Calculated properties

1. AlMgZn$_{2}$ (Cmcm): r2SCAN meta-GGA L* value 90, a* -2, b* (CIELAB color) -3, C* (CIELAB color) 4
2. Au$_{3}$Ra$_{4}$ (C2/m): r2SCAN meta-GGA ε$_{2}$^inter(3 eV) 1.4, ε$_{2}$^inter(5 eV) 3.9
3. InMgSn$_{6}$ (P4/mmm): r2SCAN meta-GGA real part of the dielectric function at 633 nm -42, absorptive part ε$_{2}$ of the complex permittivity for 633 nm light 26
4. C$_{2}$CrGa$_{2}$Ta$_{3}$ (P3m1): r2SCAN meta-GGA Ta 5d PDOS at E$_{F}$ (states/eV/Ta atom) 0.59, Cr 3d PDOS at E$_{F}$ (states/eV/Cr atom) 0.63, Ga 4s PDOS at E$_{F}$ (states/eV/Ga atom) 0.008, Ga 4p PDOS at E$_{F}$ (states/eV/Ga atom) 0.11, C 2p PDOS at E$_{F}$ (states/eV/C atom) 0.061
5. Y5RuIr2 (Pbam): r2SCAN meta-GGA ⟨V$_{Bader}$⟩(Y) 16.8 Å^3, ⟨V$_{Bader}$⟩(Ru) 34.8 Å^3, ⟨V$_{Bader}$⟩(Ir) 35.7 Å^3
6. C$_{3}$Ti$_{2}$V$_{2}$ (C2/m): r2SCAN meta-GGA volume-normalized absorption cross section of a small nanosphere in water (400–700 nm) 13 μm²/μm³, volume-normalized absorption cross section of a small nanosphere in water (700–1350 nm) 5.0 μm²/μm³
7. EuSn2P2 (R-3m): r²SCAN+rVV10 electric field gradient V$_{zz}$ at Eu 2.70 ×10²¹ V/m², η$_{Q}$(Eu) 0.00, Eu quadrupolar coupling magnitude 58.9 MHz, highest Eu NQR frequency 17.7 MHz, electric field gradient V$_{zz}$ at Sn -7.09 ×10²¹ V/m², η$_{Q}$(Sn) 0.00
8. CePuMg2Hg4 (R-3m): r2SCAN meta-GGA net magnetic moment μ 0.00 μB/atom
9. ordered Ba$_{2.5}$Sr$_{0.5}$Sb$_{2}$ (C2/m): r²SCAN+rVV10 elastic stiffness constant C$_{11}$ 37.3 GPa, elastic stiffness constant C$_{12}$ 25.5 GPa, elastic stiffness constant C$_{13}$ 9.4 GPa, elastic stiffness constant C$_{22}$ 50.4 GPa, elastic stiffness constant C$_{23}$ 18.5 GPa, elastic stiffness constant C$_{33}$ 60.1 GPa
10. LaFe2Al3 (Cmcm): r2SCAN meta-GGA E$_{f}$ -0.33 eV per atom
11. Sb$_{3}$ScSr$_{3}$ (P2$_{1}$/c): HSE06 hybrid DFT computed minimum direct band gap 1.75 eV, computed energy gap including spin-orbit interaction 1.71 eV, computed lowest direct energy gap with spin–orbit effects 1.71 eV
12. Gd2Ti2O7 (Fd-3m): r2SCAN meta-GGA B/G 1.88, longitudinal wave velocity 7.23 km s⁻¹, transverse acoustic velocity 4.03 km s⁻¹, Debye-averaged speed of sound 4.49 km s⁻¹, Θ$_{D}$ 584 K, minimum lattice thermal conductivity 1.6 W m-1 K-1
13. MnSiZr (P$\bar{6}$2m): r2SCAN meta-GGA E$_{f}$ -0.76 eV per atom
14. NiAs-type CoSe (P63/mmc): r2SCAN meta-GGA volume dependence of the magnetic moment, ∂ln m/∂ln V 1.55, bulk modulus −V(∂P/∂V) 97.9 GPa
15. CuFe$_{2}$Ga (P4/mmm): r2SCAN meta-GGA ε$_{2}$^inter(3 eV) 9.5, ε$_{2}$^inter(5 eV) 11
16. Hf2Ru5AlB2 (P4/mbm): r2SCAN meta-GGA wavelength at the reflectance minimum 660 nm, R$_{min}$ at the reflectivity dip 41 %